First-principles data

Compound & Space group & Method & Remark & ΔE$_{mix}$ vs. C2/m VH$_4$O$_2$Cl$_2$ and C2/m VH$_4$O$_2$Br$_2$ [meV atom⁻¹] \\
\hline
VH$_4$O$_2$BrCl & Cm, #8 & DFT-PBEsol & not the ground state; doubtful: the cell and its end members may not have kept one structure & 2.717 \\